DFT results

SnNb<sub>6</sub>Se<sub>8</sub> (#147), Br atom occupying a Se lattice site (6-fold site), 1 out of 16; HSE06 (remark: doubtful: it includes the strain energy of another functional's geometry); substitution energy: 1.35 eV
GaInZn<sub>2</sub>Sr (#44); MS-PBEl; density of states within about 0.2 eV of the Fermi level: 0.338 states/eV per atom
α-MgCl2 (R-3m), sheet, 1 layer; HSE06+D3; mean distance to the nearest neighbour: 2.501 Å; height between the outermost atoms: 2.731 Å; lattice constant a: 3.630 Å
SnGe (#4), (001)-oriented surface, H-passivated thin film, t = 15.1 Å; r2SCAN; surface energy relative to the bulk and H2 molecules: 0.663 J/m²
MgZnGeO4 (Imma); GAM (remark: doubtful: it includes the strain energy of another functional's geometry); energy of mixing from Mg2GeO4 and Zn2GeO4 in the Fd-3m structure: -2.297 meV/atom
Y3PdAg2 (P-3m1), Cd substituting for Pd, 1 in 6; r2SCAN; substitution energy: 0.92 eV
TlCsTe (#156), (11-20)-oriented surface, 14.9 Å thick film; PET-MAD-S 1.6 (machine-learned potential); surface energy: 0.14 J/m2
ZrHf<sub>3</sub>N<sub>3</sub> (#160), (11-20)-oriented surface, 6.4 Å thick film; r2SCAN; mean distance to the nearest neighbour: 2.112 Å; distance between the film's outermost nuclei: 4.811 Å; shortest distance between two atoms: 2.020 Å